Simulation summary

formula	space group	system	method	remark	result	measured
FeIr4Zn	-	thin (110)-oriented layer, thickness of about 8 Å, with substitution of the outermost Fe by Mn	BEEF-vdW	-	magnetic moment 0.44 μB per atom	-
Mg3Au12In	P4/mmm	Cd substituting for Au (site 4 of 5), 1 in 24	r2SCAN	-	substitution energy 0.11 eV	-
SrReO3	C2/m	-	r2SCAN	-	closest atom–atom distance 1.835 Å	-
GeSiCSn	Pm	-	PBEsol	-	average DOS within approximately ±0.4 eV of the Fermi level 0.180 states/eV per atom	-
Zn5S4Te	I-4	-	BEEF-vdW	-	directionally averaged hole effective mass (harmonic mean) 0.378 m_0	-
RuCo2Ni3Al6	P2/m	-	r2SCAN	-	average DOS within approximately ±0.4 eV of the Fermi level 0.346 states/eV per atom; spin polarisation in the vicinity of the Fermi level 19.53 %; highest spin magnetic moment among all atomic sites 0.590 μB	-
L12 Ni3Fe	Pm-3m	-	LDA	-	average DOS within approximately ±0.4 eV of the Fermi level 0.976 states/eV per atom; spin polarisation in the vicinity of the Fermi level -57.05 %; highest spin magnetic moment among all atomic sites 2.774 μB	ordered moment = 2.99 μB (Cu3Au type, for Fe, ordered state)
RhCo2Ni	P3m1	(11-20) surface, 5.1 Å film	HSE06	-	average DOS within approximately ±0.2 eV of the Fermi level 0.322 states/eV per atom; spin polarisation in the vicinity of the Fermi level -14.77 %; highest spin magnetic moment among all atomic sites 2.218 μB	-
K2MgH4	I4/mmm	(001) surface, 13.4 Å film	PBEsol+D3	doubtful: it includes the strain energy of another functional's geometry	E_surf 0.25 J/m²	-
Zr2PtNi2	P4/mbm	-	PBEsol	-	volume 15.4 Å³ per atom	-
RhPt2CuNi4	I4/mmm	-	r2SCAN	-	density ρ 13.19 g/cm³; average nearest-neighbor distance ⟨d_NN⟩ 2.589 Å; unit-cell parameter a 5.260 Å; c lattice constant 7.202 Å; average distance d_avg from Cu to the 12 nearest atoms 2.602 Å; average distance d_avg from Ni to the 12 nearest atoms 2.602 Å	-
IrRh5Pt4	P4/mmm	Ag substituting for Rh (site 2 of 3), 10% Ag	r2SCAN	-	unit-cell parameter a 2.736 Å; c lattice constant 19.48 Å; average distance from the dopant site to its 12 nearest neighbors 2.780 Å; relative change in mean atomic volume 1.054 %	-
HfTi2VSe8	P2/m	sheet, 2 layers	HISS	doubtful: this k-mesh is coarse for a metal	work function Φ 6.32 eV	-
KBaMo6Te6	P-6	-	r2SCAN	-	density ρ 6.718 g/cm³; average nearest-neighbor distance ⟨d_NN⟩ 2.864 Å; unit-cell parameter a 9.710 Å; c lattice constant 4.595 Å; average distance d_avg from Ba to the 12 nearest atoms 3.775 Å; average distance d_avg from K to the 12 nearest atoms 3.786 Å	-
Zr3TiN4	P-1	O incorporated on the N sublattice (O(N)) (next to 1 Ti and 5 Zr), 1 out of 16	r2SCAN	-	average DOS within approximately ±0.4 eV of the Fermi level 0.369 states/eV per atom	-
(0001)-oriented Co4Cu surface	R-3m	10.1 Å thick film	r2SCAN	-	average DOS within approximately ±0.2 eV of the Fermi level 0.498 states/eV per atom; spin polarisation in the vicinity of the Fermi level -45.78 %; highest spin magnetic moment among all atomic sites 1.841 μB	-
Zr3TiMo4Ge4	Pm	-	mBEEF	-	average DOS within approximately ±0.4 eV of the Fermi level 0.470 states/eV per atom	-
MnFe14Ga	Cmmm	neutral missing Fe atom (v(Fe)) (site 6 of 6), relative to the pure elements, supercell of 32 atoms	mBEEF	doubtful: it includes the strain energy of another functional's geometry	E_f 1.74 eV	-
Ag4Zn5Al	P4/mmm	-	PBEsol	-	unit-cell parameter a 2.783 Å; c lattice constant 19.70 Å; density ρ 8.546 g/cm³; average nearest-neighbor distance ⟨d_NN⟩ 2.777 Å; closest atom–atom distance 2.771 Å	-
Ca4Sb2S	I-42d	neutral Sb vacancy, 28-atom cell, from the pure elements	PET-OMAD-S (machine-learned potential)	-	E_f 3.15 eV	-
Cd2Zn3S5	Cm	-	r2SCAN	-	unit-cell parameter a 6.805 Å; cell parameter along the b axis 19.90 Å; c lattice constant 3.922 Å	-
CsPH	P1	neutral missing H atom (v(H)) (3-fold site), 36-atom simulation cell	PBEsol+D3(BJ)	-	total magnetization of the cell 1.001 μB; highest spin magnetic moment among all atomic sites 0.201 μB	-
Ta2Sn3S2Se8	P3m1	neutral missing Se atom (v(Se)) (site 6 of 8), 45-atom simulation cell	SCAN+rVV10	-	average DOS within approximately ±0.4 eV of the Fermi level 0.306 states/eV per atom	-
V4Mo3Co	P4/mmm	Mn substituting for Mo (8-fold site), 1 in 12	PET-OMat-S (machine-learned potential)	-	substitution energy -0.13 eV	-
RhCoAl2	Fm-3m	-	LDA	-	average DOS within approximately ±0.4 eV of the Fermi level 0.419 states/eV per atom	-
orthorhombic Cu3AsS4	-	I incorporated on the S sublattice (I(S)) (site 2 of 3), 1 out of 16	r²SCAN+rVV10	-	substitution energy 1.12 eV	-
(11-20)-oriented LaPd2Ga surface	R-3m	4.4 Å thick film	HSE06	-	work function Φ 3.76 eV	-
H2MnPCO6	C2/m	Ge substituting for P, 1 in 4	r²SCAN+rVV10	doubtful: it includes the strain energy of another functional's geometry	substitution energy 3.25 eV	-
InSe2	-	neutral Se vacancy (next to 3 In) in a sheet, 24-atom cell, In-rich	PBEsol	doubtful	E_f 1.17 eV	-
TiPtGa	P63/mmc	(11-20) surface, 8.7 Å film	r2SCAN	-	average nearest-neighbor distance ⟨d_NN⟩ 2.606 Å; z_max − z_min of the slab's atomic positions 7.039 Å; closest atom–atom distance 2.473 Å	-
CdHg5Te6	P1	neutral H interstitial defect (H(i)), relative to the pure elements, supercell of 24 atoms	HSE06	doubtful: it includes the strain energy of another functional's geometry	E_f 1.39 eV	-
TiSiO4	P63mc	-	HSE06	-	unit-cell parameter a 5.567 Å; c lattice constant 9.079 Å; density ρ 1.907 g/cm³; average nearest-neighbor distance ⟨d_NN⟩ 1.646 Å; closest atom–atom distance 1.617 Å	-